When oP10-FeB₄ ((001) biaxial strain, ε = -1.5%) is calculated with DFT (PBEsol), the DOS near EF (about ±0.2 eV) is 0.344 states/eV per atom, the total energy per atom referenced to zero strain is 6.575 meV per atom and the average in-plane stress (tensile positive) is -10.31 GPa.

We ran DFT (PBEsol) on CsCl-type VRu (+2.4% strain applied along the [111] axis) and found that its DOS near EF (about ±0.2 eV) is 1.682 states/eV per atom, its average band velocity magnitude at EF is 2.952 10⁵ m/s, its total energy per atom referenced to zero strain is 6.318 meV per atom and its applied uniaxial stress (σ > 0 for tension) is 6.557 GPa.